Calculations on La₂BCl (space group R3̄m) with AM05 yield a V/N of 24.7 A^3/atom.